Calculated properties

DFT-PBEsol predicts that a V_Cu[0] center (site 5 of 5) in AgCu8NiPt2 (P2/m) (24-atom cell, from the pure elements) has a formation energy of 1.57 eV. DFT (LDA) predicts that a neutral Zn vacancy in Zr2RuZn3 (R-3m) (24-atom cell, from the pure elements) (remark: doubtful: it includes the strain energy of another functional's geometry) has a formation energy of 2.33 eV. DFT-r2SCAN predicts that a neutral Pd vacancy in NbPdCu4 (F-43m) (24-atom cell, from the pure elements) has a formation energy of 3.12 eV. SevenNet-0 (machine-learned potential) predicts that a neutral Rh vacancy (site 1 of 4) in Rh8Pt3 (C2/m) (33-atom cell, Rh-rich) has a formation energy of 1.16 eV. DFT (LDA) gives a V_I[0] center (site 1 of 3) in I3Sc2 (C2/m) (30-atom cell, Sc-rich) (remark: doubtful: it includes the strain energy of another functional's geometry) a formation energy of 1.26 eV. WC predicts that a Rh_Sc[0] center (14-fold site) in RhSc6Te2 (P31m) (27-atom cell, from the pure elements) (remark: doubtful: it includes the strain energy of another functional's geometry) has a formation energy of 0.25 eV. DFT-HSE06 predicts that a V_Si[0] center (site 2 of 2) in C4MoSi2Ti (P3m1) (32-atom cell, from the pure elements) (remark: doubtful: it includes the strain energy of another functional's geometry) has a formation energy of 4.10 eV. DFT-r2SCAN predicts that a neutral Pt vacancy (4-fold site) in Y2Pt3CuGe4 (P-4m2) (30-atom cell, from the pure elements) has a formation energy of 2.00 eV. DFT (LDA) predicts that a Ta_Ga[0] center in GaO4Ta (I41md) (48-atom cell, from the pure elements) (remark: doubtful: it includes the strain energy of another functional's geometry) has a formation energy of -1.71 eV. DFT-r2SCAN predicts that a neutral P vacancy (next to 1 As and 3 Ga) in Ga3P2As (C2/m) (36-atom cell, from the pure elements) has a formation energy of 2.67 eV. DFT-HSE06 gives a Cu_i[0] center in LiS2Sb (R-3) (48-atom cell, from the pure elements) (remark: doubtful: it includes the strain energy of another functional's geometry) a formation energy of 0.51 eV. DFT-PBEsol predicts that a neutral Te vacancy (site 1 of 6) in WMo3S2Te6 (Cm) (24-atom cell, from the pure elements) (remark: doubtful: it includes the strain energy of another functional's geometry) has a formation energy of 2.31 eV.